Computed values

| Formula | Symmetry | Case | Method | Result |
|---|---|---|---|---|
| silicon carbodiimide nitride (Si$_2$CN$_4$) | Aea2, no. 41 | point defect Cl$_{N}$, at the 8b Wyckoff position with 1 C nearest neighbours, average distance 1.21 Å | r2SCAN | shortest Cl–C separation, defect charge +2 1.57 angstrom; off-center displacement of Cl (charge state +2) 1.67 angstrom; shortest Cl–Si separation, defect charge 0 2.04 angstrom; off-center displacement of Cl (charge state 0) 0.69 angstrom |
| diamond (carbon) | - | point defect Cl$_{C}$ | r2SCAN | shortest Cl–C separation, defect charge +2 1.74 angstrom; off-center displacement of Cl (charge state +2) 0.15 angstrom; shortest Cl–C separation, defect charge +1 1.74 angstrom; off-center displacement of Cl (charge state +1) 0.31 angstrom; shortest Cl–C separation, defect charge 0 1.73 angstrom; off-center displacement of Cl (charge state 0) 0.33 angstrom |
| zinc-blende carborundum | - | point defect Cl$_{i}$ | DD-RSH-CAM | shortest Cl–C separation, defect charge +1 1.66 angstrom; shortest Cl–C separation, defect charge 0 1.67 angstrom |